r2SCAN gives CaLaCuSe2S(010) in No. 63 (Ca-terminated, with 2 Se beneath) a filled surface-state level above Ev of 0.20 eV and a mean in-plane tensile surface stress of -0.9 N/m. r2SCAN+U predicts that LaMoO4(100) in No. 63 (terminated by a half layer of LaMoO4, with LaMoO4 beneath) has a filled surface-state level above Ev of 0.48 eV and a mean in-plane tensile surface stress of 1.4 N/m.